Computed values

amorphous SiO2, one Ne atom, at one cell's bottleneck, in a ring of 9 Si and 9 O atoms, centred 2.62 Å from the nearest atom of the undisturbed glass, closest contact Ne to O 2.69 Å | PBE0-D3(BJ) on r2SCAN+rVV10 geometries (remark: not checked against measurements; a learned potential made the glass) | activation energy for permeation, from the gas phase to the top of the easiest path through the glass: 0.02 eV | diffusion energy barrier ΔE_diff (top of the easiest pathway through the glass, with the lowest-energy site as zero): 0.08 eV
porous organosilica glass (SiCOH) with Me/Si = 2/3 (simulation cell: Si27C18O45H54), one Kr atom | r2SCAN on r2SCAN+rVV10 geometries (remark: not checked against measurements; the glass is a bond-switching model; in some cells what the saddle joins is unconfirmed, or a lower path may be missing, or the top is approximate, as no saddle converged) | energy barrier for permeation from the gas phase to the highest saddle point on the most favourable path through the glass, median across 5 simulation cells: 0.05 eV | median Ea for diffusion (highest transition state on the easiest route through the glass vs. the most stable site, n = 5 cells): 0.10 eV